DFT results

Within r2SCAN, Sn on Ga's site next to Zn on Ga's site in zinc-blende GaAs in F-43m (charge 0) is found to have a Q_As (Bader, single atom at r = 1.5 Å from the defect centre) of -0.66 e, a q_Bader(As) averaged over 2 atoms 3.1 Å from the defect center of -0.67 e, a q_Bader(As) averaged over 2 atoms 3.3 Å from the defect center of -0.67 e, a Q_As (Bader, single atom at r = 4.2 Å from the defect centre) of -0.67 e, a Q_As (Bader, single atom at r = 4.4 Å from the defect centre) of -0.67 e and a q_Bader(Ga) averaged over 2 atoms 4.5 Å from the defect center of 0.67 e.
Within r2SCAN, Pt on Ga's site in CuAu-I ordered InGaAs2 in P-4m2 (In and Ga in alternate (001) planes (the real alloy is mostly random), charge -1, atom: As with 1 Ga at 2.43 Å, 1 Pt at 2.43 Å and 2 In at 2.64 Å, 2.4 Å from the defect) is found to have a net Bader charge on As in the ground state of -0.41 e and an As Bader charge variation ΔQ with respect to the perfect lattice of 0.28 e.